Compound; Space group; Case; Functional; Remark; Result
orthorhombic RePt3Fe4; Fmm2, #42; -; PBEsol+DMFT; not the ground state; "largest lasting moment of a d shell in the paramagnet 1.411 μB; largest instantaneous moment of a d shell 2.232 μB; mass enhancement of the quasiparticles 2.608"
tetragonal TiAu2; I4/mmm, #139; -; PBEsol; -; "density of states within about 0.2 eV of the Fermi level 0.619 states/eV per atom; mean Fermi velocity 2.036 10⁵ m/s; spin polarisation near the Fermi level 29.88 %; largest spin moment on one atom 0.235 μB"
monoclinic tantalum triselenide; P2_1/m, #11; yttrium substitutional on tantalum (Y(Ta)) (site 2 of 2), 1 in every 8 substituted; HSE06; -; density of states within about 0.4 eV of the Fermi level 0.092 states/eV per atom
cubic Cs2KInCl6; Fm-3m, #225; mercury substitutional on indium (Hg(In)), 1 in every 4 substituted; PET-OMat-S+D3(BJ) (machine-learned potential); -; substitution energy 3.42 eV